DFT results

monoclinic Lu3YTeSe5 (space group Cm) was studied in HSE06, where its calculated E_gap equals 1.6 eV.
Ac2S3 (space group Pnma) was studied in HSE06, where its calculated E_gap equals 2.1 eV.
Within HSE06, scheelite CaWO4 is found to have a calculated E_gap of 5.7 eV.
Experimentally, BaTiO3 (tetragonal perovskite) has a band gap of 3.2 eV (approximate value). Within r²SCAN+U, orthorhombic BaTiO3 (space group Cmc21) is found to have a calculated E_gap of 4.4 eV.
cubic RbCdBr3 (space group Pm-3m) was studied in HSE06, where its calculated E_gap equals 2.0 eV.
Experimentally, CaTa2O6 (phase not stated) has a band gap of 4.0 eV. Within HSE06, CaTa2O6 (space group Pmc21) is found to have a calculated E_gap of 4.6 eV.
AlSi2P5 (space group P21) was studied in HSE06, where its calculated E_gap equals 0.2 eV.
Within HSE06, tetragonal ordered KIn0.5Al0.5S2 (space group I-4) is found to have a calculated E_gap of 3.7 eV.
monoclinic Zn2MnCr3O8 (space group P2/c) was studied in r²SCANh, where its calculated E_gap equals 2.4 eV.
Measurements on Li2ZnGeS4 (Pc) find a band gap of 3.49 eV (β, monoclinic). Within HSE06, monoclinic Li2ZnGeS4 (space group Pc) is found to have a calculated E_gap of 3.9 eV.
Within HSE06, trigonal LuCoTeO6 (space group P312) is found to have a calculated E_gap of 4.6 eV.
Within HSE06, tetragonal NaAlThO4 (space group I4mm) is found to have a calculated E_gap of 4.5 eV.
CsCrCl3 (space group P21/c) was studied in r²SCAN+rVV10, where its calculated E_gap equals 1.6 eV.
Within HSE06, tetragonal Li2NiF6 (space group P42/mnm) is found to have a calculated E_gap of 4.1 eV.
hexagonal FeSc2AlO6 (space group P-6m2) was studied in r²SCAN+U, where its calculated E_gap equals 2.1 eV.
Within r2SCAN, hexagonal Li2RhB (space group P63/mmc) is found to have a calculated E_gap of 0.0 eV.
Within HSE06, monoclinic Bi2O2(SeO3) (space group Cc) is found to have a calculated E_gap of 4.1 eV.
Within HSEsol, Na2AuSb (space group Cmcm) is found to have a calculated E_gap of 0.6 eV.
Within HSE06, monoclinic KLiS2O7 (space group P2) is found to have a calculated E_gap of 7.0 eV.
monoclinic NiPS (space group P21) was studied in HSE06, where its calculated E_gap equals 1.6 eV.
cubic CsPF6 (space group Pa-3) was studied in an optimally tuned hybrid with spin-orbit coupling, where its calculated E_gap equals 14.5 eV.
hexagonal CsMo3S6 (space group P-62m) was studied in r²SCAN+rVV10, where its calculated E_gap equals 0.0 eV.
Within r2SCAN, Na3Fe4O8 (space group P1) is found to have a calculated E_gap of 0.5 eV.
TlLaTe2 (space group R3m) was studied in HSE06, where its calculated E_gap equals 1.5 eV.
Within r2SCAN, rhombohedral MgVS2 (space group R-3m) is found to have a calculated E_gap of 1.6 eV.
tetragonal Cs2Tl3I5Br2 (space group P4/mmm) was studied in DD-RSH-CAM with spin-orbit coupling, where its calculated E_gap equals 1.6 eV.
Within HSE06, tetragonal NaAlSe2 (space group I-42d) is found to have a calculated E_gap of 3.7 eV.
hexagonal CaZnOTe (space group P63mc) was studied in HSE06, where its calculated E_gap equals 2.4 eV.
tetragonal Zr3O4Te2 (space group P4/nmm) was studied in HSE06, where its calculated E_gap equals 1.4 eV.
Within HSE06, cubic Cs2AgCuF6 (space group Fm-3m) is found to have a calculated E_gap of 2.4 eV.
orthorhombic K4PdTeSe4 (space group Pmmm) was studied in HSE06, where its calculated E_gap equals 1.0 eV.
Within r2SCAN, orthorhombic RbCu2I3 (space group Cmcm) is found to have a calculated E_gap of 2.6 eV.